Calculated properties

When a Hf atom (bonded to 5 O at 1.99 to 2.13 Å; 2.1 Å from the defect's centre; 3.1 Å into the monoclinic HfO2(010) from the electrode's outer plane) at an O vacancy (1.6 Å into the monoclinic HfO2(010) from the electrode's outer plane) in a stack of monoclinic HfO2(010) sandwiched between TiN(001) electrodes with an excess of 7.5 O atoms/nm² is calculated with PBEsol ΔSCF on r2SCAN geometries (remark: atoms' shifts narrowly missed their lab check; one small model of the interface; a lower structure may be missing; a final state screened by an electron from the metal, up to 1 eV under the poorly screened one; the oxide's binding energies are probably too high), the Hf 4f XPS binding energy difference (solid vs. Fermi level minus gas-phase HfF4 vs. vacuum level) is -8.66 eV.